PBEsol+SOC predicts that neptunium phosphide (NpP) (No. 194) has a magnetic moment per atom of 1.62 μ_B/atom.